Calculated properties

- Ti4CuAl3 intermetallic (space group P3m1, no. 156): DFT-PBEsol average volume per atom 16 Å³/atom
- strontium rhodium germanide SrRh2Ge2 (space group I4/mmm, no. 139): BLYP average volume per atom 21 Å³/atom
- zinc indium titanium oxide ZnIn2TiO6 (space group R3, no. 146), -4.5% uniaxial strain along [0001]: vdW-DF-cx average volume per atom 11 Å³/atom
- In3BN3P (space group P3m1, no. 156), +2% biaxial strain in the (11-20) plane: HISS average volume per atom 15 Å³/atom